Calculated properties

Calculations on a Ga atom (bonded to 4 O; 3.42 Å from the defect) at an O vacancy (charge 0; the missing O was bonded to 2 Ga and 1 Zn; nearest metals Ga at 1.3 Å, Ga at 1.7 Å, Zn at 2.3 Å, Ga at 3.1 Å and Zn at 3.1 Å) in amorphous In-Ga-Zn oxide (In:Ga:Zn = 1:3:6) with r2SCAN (remark: not checked against measurements; a learned potential made the glass; with the core hole its sign may differ) yield an initial-state Ga 1s binding-energy shift (relative to its element's mean in the defect-free film) of 0.03 eV and an initial-state Ga 1s binding-energy shift (relative to the same atom without the defect) of 0.00 eV.
Calculations on a Ga atom (bonded to 4 O; to 5 O without the defect; 3.98 Å from the defect) at an O vacancy (charge 0; the missing O was bonded to 2 In and 1 Zn; nearest metals In at 2.0 Å, Zn at 2.1 Å, In at 2.6 Å, In at 2.7 Å and Ga at 3.4 Å) in amorphous mixed oxide of indium, gallium and zinc in the atomic proportions 3:1:1 with r2SCAN (remark: not checked against measurements; a learned potential made the glass; it may ionize in a larger cell; with the core hole its sign may differ) yield an initial-state Ga 1s binding-energy shift (relative to its element's mean in the defect-free film) of 0.23 eV and an initial-state Ga 1s binding-energy shift (relative to the same atom without the defect) of 0.11 eV.
Calculations on a Ga atom (bonded to 5 O; to 4 O without the defect; 3.78 Å from the defect) at an O vacancy (charge 0; the missing O was bonded to 1 Ga and 3 Zn; nearest metals Zn at 1.5 Å, Ga at 1.7 Å, Zn at 1.8 Å, Zn at 2.5 Å and Ga at 3.3 Å) in amorphous gallium-zinc oxide (1:1 Ga:Zn) with r2SCAN (remark: not checked against measurements; a learned potential made the glass; with the core hole its sign may differ) yield an initial-state Ga 1s binding-energy shift (relative to its element's mean in the defect-free film) of 0.16 eV and an initial-state Ga 1s binding-energy shift (relative to the same atom without the defect) of -0.08 eV.
With r2SCAN, we obtain for a Ga atom (bonded to 4 O; to 5 O without the defect; 2.39 Å from the defect) at an O vacancy holding one H (charge +1; as H on metal; the missing O was bonded to 3 Ga; nearest metals Ga at 1.7 Å, Ga at 1.8 Å, Ga at 2.4 Å, Ga at 3.0 Å and Ga at 3.1 Å) in Ga₂O₃ in the amorphous state (remark: not checked against measurements; a learned potential made the glass; includes a lasting rearrangement of the glass; without the cell's charged background, about 0.2 eV higher per unit of positive charge; with the core hole its sign may differ) an initial-state Ga 1s binding-energy shift (relative to its element's mean in the defect-free film) of -0.10 eV and an initial-state Ga 1s binding-energy shift (relative to the same atom without the defect) of 0.44 eV.
Calculations on a Ga atom (bonded to 4 O; 3.69 Å from the defect) at an O vacancy (charge +2; the missing O was bonded to 2 Ga and 2 Zn; nearest metals Zn at 1.8 Å, Zn at 2.5 Å, Ga at 2.5 Å, Ga at 2.6 Å and Zn at 3.5 Å) in amorphous InGaZnO₄ with a low mass density of 5.24 g cm⁻³ with r2SCAN (remark: not checked against measurements; a learned potential made the glass; includes a lasting rearrangement of the glass; without the cell's charged background, about 0.2 eV higher per unit of positive charge; with the core hole its sign may differ) yield an initial-state Ga 1s binding-energy shift (relative to its element's mean in the defect-free film) of -0.13 eV and an initial-state Ga 1s binding-energy shift (relative to the same atom without the defect) of 0.20 eV.
Calculations on a Ga atom (bonded to 4 O; 3.84 Å from the defect) at interstitial H (charge -1; as H on metal; nearest metals Zn at 1.7 Å, Zn at 1.7 Å, Zn at 1.8 Å, In at 2.9 Å and Zn at 3.3 Å) in amorphous mixed oxide of indium, gallium and zinc in the atomic proportions 5:1:6 with r2SCAN (remark: not checked against measurements; a learned potential made the glass; usually not the lowest form at this charge; includes a lasting rearrangement of the glass; without the cell's charged background, about 0.2 eV higher per unit of positive charge; with the core hole its sign may differ) yield an initial-state Ga 1s binding-energy shift (relative to its element's mean in the defect-free film) of -0.09 eV and an initial-state Ga 1s binding-energy shift (relative to the same atom without the defect) of 0.08 eV.
Calculations on a Ga atom (bonded to 4 O; 3.92 Å from the defect) at an O vacancy (charge 0; the missing O was bonded to 4 Zn; nearest metals Zn at 1.5 Å, Zn at 1.8 Å, Zn at 1.9 Å, Zn at 2.8 Å and Zn at 3.3 Å) in amorphous mixed oxide of indium, gallium and zinc in the atomic proportions 1:1:4 with r2SCAN (remark: not checked against measurements; a learned potential made the glass; with the core hole its sign may differ) yield an initial-state Ga 1s binding-energy shift (relative to its element's mean in the defect-free film) of 0.04 eV and an initial-state Ga 1s binding-energy shift (relative to the same atom without the defect) of -0.09 eV.
With r2SCAN, we obtain for a Ga atom (bonded to 5 O; 2.91 Å from the defect) at interstitial H (charge +1; as a hydroxyl; nearest metals Ga at 2.4 Å, Ga at 2.6 Å, In at 2.7 Å, Ga at 2.9 Å and Ga at 3.6 Å) in amorphous In-Ga oxide (In:Ga = 1:5) (remark: not checked against measurements; a learned potential made the glass; without the cell's charged background, about 0.2 eV higher per unit of positive charge; with the core hole its sign may differ) an initial-state Ga 1s binding-energy shift (relative to its element's mean in the defect-free film) of -0.04 eV and an initial-state Ga 1s binding-energy shift (relative to the same atom without the defect) of 0.04 eV.
With r2SCAN, we obtain for a Ga atom (bonded to 4 O; 3.76 Å from the defect) at an O vacancy (charge 0; the missing O was bonded to 1 In, 1 Ga and 2 Zn; nearest metals Zn at 1.8 Å, Ga at 2.1 Å, In at 2.5 Å, Zn at 2.6 Å and Zn at 2.9 Å) in amorphous mixed oxide of indium, gallium and zinc in the atomic proportions 1:1:2 (remark: not checked against measurements; a learned potential made the glass; with the core hole its sign may differ) an initial-state Ga 1s binding-energy shift (relative to its element's mean in the defect-free film) of -0.01 eV and an initial-state Ga 1s binding-energy shift (relative to the same atom without the defect) of 0.07 eV.
With r2SCAN, we obtain for a Ga atom (bonded to 4 O; 3.43 Å from the defect) at an O vacancy (charge +2; the missing O was bonded to 2 In, 1 Ga and 1 Zn; nearest metals In at 2.2 Å, Ga at 2.3 Å, In at 2.3 Å, Zn at 2.9 Å and Zn at 3.4 Å) in amorphous mixed oxide of indium, gallium and zinc in the atomic proportions 2:1:3 (remark: not checked against measurements; a learned potential made the glass; includes a lasting rearrangement of the glass; without the cell's charged background, about 0.2 eV higher per unit of positive charge; with the core hole its sign may differ) an initial-state Ga 1s binding-energy shift (relative to its element's mean in the defect-free film) of 0.10 eV and an initial-state Ga 1s binding-energy shift (relative to the same atom without the defect) of 0.23 eV.
Calculations on a Ga atom (with a share of the trapped electrons; neighbours O at 1.89, 1.90, 1.95 and 2.10 Å; nearest metal Ga at 2.38 Å; 1.45 Å from the defect) at an O vacancy holding one H (charge -1; as H on metal; the missing O was bonded to 2 Ga and 2 Zn; nearest metals Ga at 1.4 Å, Ga at 1.7 Å, Ga at 2.1 Å, Ga at 3.0 Å and Ga at 3.6 Å) in amorphous gallium-zinc oxide (5:1 Ga:Zn) with r2SCAN (remark: not checked against measurements; a learned potential made the glass; metals trap two of the electrons, and in HSE06 such forms are almost never as stable as charge +1; without the cell's charged background, about 0.2 eV higher per unit of positive charge; with the core hole its sign may differ) yield an initial-state Ga 1s binding-energy shift (relative to its element's mean in the defect-free film) of -0.43 eV and an initial-state Ga 1s binding-energy shift (relative to the same atom without the defect) of -0.41 eV.
With r2SCAN, we obtain for a Ga atom (bonded to 4 O; 3.41 Å from the defect) at interstitial H (charge +1; as a hydroxyl; nearest metals Ga at 2.4 Å, Zn at 2.5 Å, Ga at 2.5 Å, Ga at 2.8 Å and In at 2.9 Å) in amorphous mixed oxide of indium, gallium and zinc in the atomic proportions 2:2:1 (remark: not checked against measurements; a learned potential made the glass; includes a lasting rearrangement of the glass; without the cell's charged background, about 0.2 eV higher per unit of positive charge; with the core hole its sign may differ) an initial-state Ga 1s binding-energy shift (relative to its element's mean in the defect-free film) of -0.18 eV and an initial-state Ga 1s binding-energy shift (relative to the same atom without the defect) of -0.03 eV.
Calculations on a Ga atom (bonded to 4 O; to 5 O without the defect; 2.75 Å from the defect) at interstitial H (charge -1; as H on metal; nearest metals In at 1.9 Å, In at 1.9 Å, Ga at 2.7 Å, Ga at 2.8 Å and Ga at 3.3 Å) in amorphous indium-gallium oxide (1:2 In:Ga) with r2SCAN (remark: not checked against measurements; a learned potential made the glass; usually not the lowest form at this charge; without the cell's charged background, about 0.2 eV higher per unit of positive charge; with the core hole its sign may differ) yield an initial-state Ga 1s binding-energy shift (relative to its element's mean in the defect-free film) of 0.11 eV and an initial-state Ga 1s binding-energy shift (relative to the same atom without the defect) of 0.58 eV.
Calculations on a Ga atom (bonded to 5 O; 3.30 Å from the defect) at interstitial H (charge +1; as a hydroxyl; nearest metals In at 2.5 Å, Ga at 2.7 Å, In at 2.7 Å, In at 2.8 Å and In at 3.1 Å) in amorphous mixed oxide of indium, gallium and zinc in the atomic proportions 2:1:1 with r2SCAN (remark: not checked against measurements; a learned potential made the glass; without the cell's charged background, about 0.2 eV higher per unit of positive charge; with the core hole its sign may differ) yield an initial-state Ga 1s binding-energy shift (relative to its element's mean in the defect-free film) of 0.18 eV and an initial-state Ga 1s binding-energy shift (relative to the same atom without the defect) of 0.08 eV.
Calculations on a Ga atom (bonded to 5 O; 2.37 Å from the defect) at interstitial H (charge +1; as a hydroxyl; nearest metals Ga at 2.4 Å, Ga at 2.7 Å, In at 2.7 Å, Zn at 2.8 Å and Ga at 2.9 Å) in amorphous mixed oxide of indium, gallium and zinc in the atomic proportions 2:3:1 with r2SCAN (remark: not checked against measurements; a learned potential made the glass; without the cell's charged background, about 0.2 eV higher per unit of positive charge; with the core hole its sign may differ) yield an initial-state Ga 1s binding-energy shift (relative to its element's mean in the defect-free film) of -0.23 eV and an initial-state Ga 1s binding-energy shift (relative to the same atom without the defect) of 0.24 eV.
Calculations on a Ga atom (with a share of the trapped electrons; neighbours O at 1.87, 1.91 and 1.97 Å; nearest metal Ga at 2.54 Å; 3.46 Å from the defect) at interstitial H (charge -1; as a hydroxyl; nearest metals Ga at 2.4 Å, In at 2.7 Å, In at 2.8 Å, Ga at 3.1 Å and Zn at 3.4 Å) in amorphous mixed oxide of indium, gallium and zinc in the atomic proportions 1:3:2 with r2SCAN (remark: not checked against measurements; a learned potential made the glass; metals trap two of the electrons, and in HSE06 such forms are almost never as stable as charge +1; without the cell's charged background, about 0.2 eV higher per unit of positive charge; with the core hole its sign may differ) yield an initial-state Ga 1s binding-energy shift (relative to its element's mean in the defect-free film) of 0.26 eV and an initial-state Ga 1s binding-energy shift (relative to the same atom without the defect) of 0.19 eV.